First-principles data

Within PBEsol + Boltzmann transport with a constant mean free path, cubic nickel indium nitride (Ni3InN) [Pm-3m, no. 221] (r2SCAN-optimized geometry) (remark: the same calculation in r2SCAN missed its lab check) is found to have an ordinary weak-field Hall coefficient at 295 K (negative if electron-like) of 6.24 ×10⁻¹⁰ m³/C.
Within r²SCAN with spin–orbit coupling + Boltzmann transport with a constant relaxation time, La3Ga4Cl [I4/mcm] (r2SCAN structure) (remark: the same calculation in r2SCAN missed its lab check on Hall coefficients for a constant mean free path; the mean Hall coefficient's sign depends on the scattering that is assumed) is found to have an ordinary weak-field Hall coefficient at 295 K (negative if electron-like) (field along a) of -1.07 ×10⁻¹⁰ m³/C, an ordinary weak-field Hall coefficient at 295 K (negative if electron-like) (field along c) of 14.8 ×10⁻¹⁰ m³/C and an ordinary weak-field Hall coefficient at 295 K (negative if electron-like) (averaged over directions) of 4.22 ×10⁻¹⁰ m³/C.
CaCu5-type YCu5 [P6/mmm] (r2SCAN structure) was studied in r²SCAN + Boltzmann transport with a constant relaxation time (remark: this method missed its lab check on Hall coefficients for a constant mean free path; so anisotropic that a polycrystal's value can lie far from the mean), where its ordinary weak-field Hall coefficient at 295 K (negative if electron-like) (field along a) equals -0.918 ×10⁻¹⁰ m³/C, its ordinary weak-field Hall coefficient at 295 K (negative if electron-like) (field along c) equals -4.46 ×10⁻¹⁰ m³/C and its ordinary weak-field Hall coefficient at 295 K (negative if electron-like) (averaged over directions) equals -2.10 ×10⁻¹⁰ m³/C.
full-Heusler SnZrNi2 was studied in RPBE + Boltzmann transport with electron-phonon scattering (remark: the same calculation in r2SCAN missed its lab check on Hall coefficients for a constant mean free path), where its ordinary weak-field Hall coefficient at 295 K (negative if electron-like) equals 3.38 ×10⁻¹⁰ m³/C and its phonon-limited Hall mobility at 295 K equals 5.9 cm²/(V s).
Within HSE06 + Boltzmann transport with a constant relaxation time, tetragonal Ca5Pt3 intermetallic [I4/mcm, no. 140] (r2SCAN-optimized geometry) (remark: the same calculation in r2SCAN missed its lab check on Hall coefficients for a constant mean free path) is found to have an ordinary weak-field Hall coefficient at 295 K (negative if electron-like) (field along a) of 1.92 ×10⁻¹⁰ m³/C, an ordinary weak-field Hall coefficient at 295 K (negative if electron-like) (field along c) of -2.51 ×10⁻¹⁰ m³/C and an ordinary weak-field Hall coefficient at 295 K (negative if electron-like) (averaged over directions) of 0.439 ×10⁻¹⁰ m³/C.
tetragonal Mg2Rh intermetallic [I4/mmm, no. 139] (r2SCAN-optimized geometry) was studied in r²SCAN with spin–orbit coupling + Boltzmann transport with a constant relaxation time (remark: the same calculation in r2SCAN missed its lab check on Hall coefficients for a constant mean free path), where its ordinary weak-field Hall coefficient at 295 K (negative if electron-like) (field along a) equals 0.030 ×10⁻¹⁰ m³/C, its ordinary weak-field Hall coefficient at 295 K (negative if electron-like) (field along c) equals 1.93 ×10⁻¹⁰ m³/C and its ordinary weak-field Hall coefficient at 295 K (negative if electron-like) (averaged over directions) equals 0.663 ×10⁻¹⁰ m³/C.
Within HSE06 + Boltzmann transport with a constant relaxation time, NiAs-type nickel bismuthide (r2SCAN-optimized geometry) (remark: the same calculation in r2SCAN missed its lab check on Hall coefficients for a constant mean free path) is found to have an ordinary weak-field Hall coefficient at 295 K (negative if electron-like) (field along a) of -0.515 ×10⁻¹⁰ m³/C, an ordinary weak-field Hall coefficient at 295 K (negative if electron-like) (field along c) of -1.12 ×10⁻¹⁰ m³/C and an ordinary weak-field Hall coefficient at 295 K (negative if electron-like) (averaged over directions) of -0.718 ×10⁻¹⁰ m³/C.
Within r²SCAN + Boltzmann transport with electron-phonon scattering, CsCl-type rhodium aluminide (remark: this method missed its lab check on Hall coefficients for a constant mean free path) is found to have an ordinary weak-field Hall coefficient at 295 K (negative if electron-like) of 2.39 ×10⁻¹⁰ m³/C and a phonon-limited Hall mobility at 295 K of 58 cm²/(V s).
Within r²SCAN + Boltzmann transport with a constant relaxation time, orthorhombic lanthanum rhodium germanide (LaRhGe2) [Cmcm, no. 63] (relaxed using the r2SCAN functional, c the shortest axis and b the longest) (remark: this method missed its lab check on Hall coefficients for a constant mean free path; a component's sign depends on the scattering that is assumed; so anisotropic that a polycrystal's value can lie far from the mean) is found to have an ordinary weak-field Hall coefficient at 295 K (negative if electron-like) (field along a) of 4.17 ×10⁻¹⁰ m³/C, an ordinary weak-field Hall coefficient at 295 K (negative if electron-like) (field along b) of 0.148 ×10⁻¹⁰ m³/C, an ordinary weak-field Hall coefficient at 295 K (negative if electron-like) (field along c) of 2.01 ×10⁻¹⁰ m³/C and an ordinary weak-field Hall coefficient at 295 K (negative if electron-like) (averaged over directions) of 2.11 ×10⁻¹⁰ m³/C.
Within r²SCAN + Boltzmann transport with a constant relaxation time, B33 PtZr (at the r2SCAN equilibrium geometry, lattice constants ordered a < c < b) (remark: this method missed its lab check on Hall coefficients for a constant mean free path; the lattice has imaginary phonons at 295 K in one or more functionals) is found to have an ordinary weak-field Hall coefficient at 295 K (negative if electron-like) (field along a) of -3.23 ×10⁻¹⁰ m³/C, an ordinary weak-field Hall coefficient at 295 K (negative if electron-like) (field along b) of -3.20 ×10⁻¹⁰ m³/C, an ordinary weak-field Hall coefficient at 295 K (negative if electron-like) (field along c) of -2.29 ×10⁻¹⁰ m³/C and an ordinary weak-field Hall coefficient at 295 K (negative if electron-like) (averaged over directions) of -2.90 ×10⁻¹⁰ m³/C.
Within LAK + Boltzmann transport with a constant relaxation time, orthorhombic lutetium cobalt germanide (LuCoGe2) [Cmcm, no. 63] (at the r2SCAN equilibrium geometry, lattice constants ordered a < c < b) (remark: the same calculation in r2SCAN missed its lab check on Hall coefficients for a constant mean free path; so anisotropic that a polycrystal's value can lie far from the mean) is found to have an ordinary weak-field Hall coefficient at 295 K (negative if electron-like) (field along a) of 2.88 ×10⁻¹⁰ m³/C, an ordinary weak-field Hall coefficient at 295 K (negative if electron-like) (field along b) of 0.537 ×10⁻¹⁰ m³/C, an ordinary weak-field Hall coefficient at 295 K (negative if electron-like) (field along c) of 1.12 ×10⁻¹⁰ m³/C and an ordinary weak-field Hall coefficient at 295 K (negative if electron-like) (averaged over directions) of 1.51 ×10⁻¹⁰ m³/C.
orthorhombic LaPd2Ga intermetallic [Pnma, no. 62] (crystal structure from r²SCAN, lattice constants ordered c < b < a) was studied in r²SCAN + Boltzmann transport with a constant relaxation time (remark: this method missed its lab check on Hall coefficients for a constant mean free path; a component's sign depends on the scattering that is assumed), where its ordinary weak-field Hall coefficient at 295 K (negative if electron-like) (field along a) equals 6.17 ×10⁻¹⁰ m³/C, its ordinary weak-field Hall coefficient at 295 K (negative if electron-like) (field along b) equals 1.41 ×10⁻¹⁰ m³/C, its ordinary weak-field Hall coefficient at 295 K (negative if electron-like) (field along c) equals 5.03 ×10⁻¹⁰ m³/C and its ordinary weak-field Hall coefficient at 295 K (negative if electron-like) (averaged over directions) equals 4.20 ×10⁻¹⁰ m³/C.
Within RPBE + Boltzmann transport with electron-phonon scattering, fcc aluminium (remark: the same calculation in r2SCAN missed its lab check on Hall coefficients for a constant mean free path) is found to have an ordinary weak-field Hall coefficient at 295 K (negative if electron-like) of -0.323 ×10⁻¹⁰ m³/C and a phonon-limited Hall mobility at 295 K of 13 cm²/(V s).
Within HSE06 + Boltzmann transport with a constant mean free path, orthorhombic scandium phosphide (Sc3P) [Pnma, no. 62] (relaxed using the r2SCAN functional, c the shortest axis and b the longest) (remark: the same calculation in r2SCAN missed its lab check; the mean Hall coefficient's sign depends on the scattering that is assumed) is found to have an ordinary weak-field Hall coefficient at 295 K (negative if electron-like) (field along a) of 5.87 ×10⁻¹⁰ m³/C, an ordinary weak-field Hall coefficient at 295 K (negative if electron-like) (field along b) of -20.1 ×10⁻¹⁰ m³/C, an ordinary weak-field Hall coefficient at 295 K (negative if electron-like) (field along c) of 20.8 ×10⁻¹⁰ m³/C and an ordinary weak-field Hall coefficient at 295 K (negative if electron-like) (averaged over directions) of 2.20 ×10⁻¹⁰ m³/C.
Hf2NiP [P21/m] (axes b < a < c) was studied in r²SCAN + Boltzmann transport with electron-phonon scattering (remark: this method missed its lab check on Hall coefficients for a constant mean free path; so anisotropic that a polycrystal's value can lie far from the mean), where its ordinary weak-field Hall coefficient at 295 K (negative if electron-like) (averaged over directions) equals 3.28 ×10⁻¹⁰ m³/C and its phonon-limited Hall mobility at 295 K (from the means over directions) equals 8.7 cm²/(V s).
Within LAK + Boltzmann transport with a constant relaxation time, tetragonal strontium nickel antimonide (SrNi2Sb2) [I4/mmm, no. 139] (r2SCAN-optimized geometry) (remark: the same calculation in r2SCAN missed its lab check on Hall coefficients for a constant mean free path) is found to have an ordinary weak-field Hall coefficient at 295 K (negative if electron-like) (field along a) of 2.61 ×10⁻¹⁰ m³/C, an ordinary weak-field Hall coefficient at 295 K (negative if electron-like) (field along c) of -0.492 ×10⁻¹⁰ m³/C and an ordinary weak-field Hall coefficient at 295 K (negative if electron-like) (averaged over directions) of 1.58 ×10⁻¹⁰ m³/C.
thiospinel Ir2CuS4 (r2SCAN-optimized geometry) was studied in LAK + Boltzmann transport with a constant relaxation time (remark: the same calculation in r2SCAN missed its lab check on Hall coefficients for a constant mean free path; the mean Hall coefficient's sign depends on the scattering that is assumed), where its ordinary weak-field Hall coefficient at 295 K (negative if electron-like) equals -0.424 ×10⁻¹⁰ m³/C.
tetragonal calcium tin germanide (Ca2SnGe2) [P4/mbm, no. 127] (r2SCAN-optimized geometry) was studied in HSE06 + Boltzmann transport with a constant relaxation time (remark: the same calculation in r2SCAN missed its lab check on Hall coefficients for a constant mean free path), where its ordinary weak-field Hall coefficient at 295 K (negative if electron-like) (field along a) equals -0.570 ×10⁻¹⁰ m³/C, its ordinary weak-field Hall coefficient at 295 K (negative if electron-like) (field along c) equals 5.42 ×10⁻¹⁰ m³/C and its ordinary weak-field Hall coefficient at 295 K (negative if electron-like) (averaged over directions) equals 1.43 ×10⁻¹⁰ m³/C.
BaAl2Si2 [Pnma] (r2SCAN structure, axes b < a < c) was studied in PBEsol + Boltzmann transport with a constant relaxation time (remark: the same calculation in r2SCAN missed its lab check on Hall coefficients for a constant mean free path; the mean Hall coefficient's sign depends on the scattering that is assumed; so anisotropic that a polycrystal's value can lie far from the mean), where its ordinary weak-field Hall coefficient at 295 K (negative if electron-like) (field along a) equals -17.1 ×10⁻¹⁰ m³/C, its ordinary weak-field Hall coefficient at 295 K (negative if electron-like) (field along b) equals 15.9 ×10⁻¹⁰ m³/C, its ordinary weak-field Hall coefficient at 295 K (negative if electron-like) (field along c) equals -3.33 ×10⁻¹⁰ m³/C and its ordinary weak-field Hall coefficient at 295 K (negative if electron-like) (averaged over directions) equals -1.53 ×10⁻¹⁰ m³/C.
YPdTl [P-62m] (r2SCAN structure) was studied in r²SCAN with spin–orbit coupling + Boltzmann transport with a constant mean free path (remark: the same calculation in r2SCAN missed its lab check; a component's sign depends on the scattering that is assumed; so anisotropic that a polycrystal's value can lie far from the mean), where its ordinary weak-field Hall coefficient at 295 K (negative if electron-like) (field along a) equals -0.947 ×10⁻¹⁰ m³/C, its ordinary weak-field Hall coefficient at 295 K (negative if electron-like) (field along c) equals -4.19 ×10⁻¹⁰ m³/C and its ordinary weak-field Hall coefficient at 295 K (negative if electron-like) (averaged over directions) equals -2.03 ×10⁻¹⁰ m³/C.
tetragonal hafnium copper germanide (HfCuGe2) [P4/nmm, no. 129] (r2SCAN-optimized geometry) was studied in HSE06 + Boltzmann transport with a constant mean free path (remark: the same calculation in r2SCAN missed its lab check), where its ordinary weak-field Hall coefficient at 295 K (negative if electron-like) (field along a) equals 5.24 ×10⁻¹⁰ m³/C, its ordinary weak-field Hall coefficient at 295 K (negative if electron-like) (field along c) equals 2.11 ×10⁻¹⁰ m³/C and its ordinary weak-field Hall coefficient at 295 K (negative if electron-like) (averaged over directions) equals 4.19 ×10⁻¹⁰ m³/C.
tetragonal ScAg2 intermetallic [I4/mmm, no. 139] (r2SCAN-optimized geometry) was studied in HSE06 + Boltzmann transport with a constant relaxation time (remark: the same calculation in r2SCAN missed its lab check on Hall coefficients for a constant mean free path; the mean Hall coefficient's sign depends on the scattering that is assumed), where its ordinary weak-field Hall coefficient at 295 K (negative if electron-like) (field along a) equals -3.75 ×10⁻¹⁰ m³/C, its ordinary weak-field Hall coefficient at 295 K (negative if electron-like) (field along c) equals 1.24 ×10⁻¹⁰ m³/C and its ordinary weak-field Hall coefficient at 295 K (negative if electron-like) (averaged over directions) equals -2.09 ×10⁻¹⁰ m³/C.
hexagonal barium silicide [P6/mmm, no. 191] (r2SCAN-optimized geometry) was studied in PBEsol + Boltzmann transport with a constant mean free path (remark: the same calculation in r2SCAN missed its lab check; the lattice has imaginary phonons at 295 K in one or more functionals; so anisotropic that a polycrystal's value can lie far from the mean), where its ordinary weak-field Hall coefficient at 295 K (negative if electron-like) (field along a) equals -0.332 ×10⁻¹⁰ m³/C, its ordinary weak-field Hall coefficient at 295 K (negative if electron-like) (field along c) equals -1.07 ×10⁻¹⁰ m³/C and its ordinary weak-field Hall coefficient at 295 K (negative if electron-like) (averaged over directions) equals -0.579 ×10⁻¹⁰ m³/C.
Ca2MgPd2 [Immm] (r2SCAN structure, axes a < b < c) was studied in HSE06 + Boltzmann transport with a constant relaxation time (remark: the same calculation in r2SCAN missed its lab check on Hall coefficients for a constant mean free path; the mean Hall coefficient's sign depends on the scattering that is assumed), where its ordinary weak-field Hall coefficient at 295 K (negative if electron-like) (field along a) equals -0.341 ×10⁻¹⁰ m³/C, its ordinary weak-field Hall coefficient at 295 K (negative if electron-like) (field along b) equals -1.01 ×10⁻¹⁰ m³/C, its ordinary weak-field Hall coefficient at 295 K (negative if electron-like) (field along c) equals 0.040 ×10⁻¹⁰ m³/C and its ordinary weak-field Hall coefficient at 295 K (negative if electron-like) (averaged over directions) equals -0.436 ×10⁻¹⁰ m³/C.